DFT results

We ran PBE0-D3(BJ) on the gas-phase reaction SiH2Br2 → SiH2Br + Br and found that its r(Si-Br), leaving ligand, reactant geometry is 2.205 Å, its overall Wiberg-Mayer bond order between the leaving ligand and the rest of the complex is 0.95, its reciprocal of the compliance constant of the bond that breaks is 237 N/m, its Σq_Bader over the atoms of the leaving ligand, reactant state is -0.70 e and its D$_e$ (frozen fragment geometries) is 396 kJ mol⁻¹.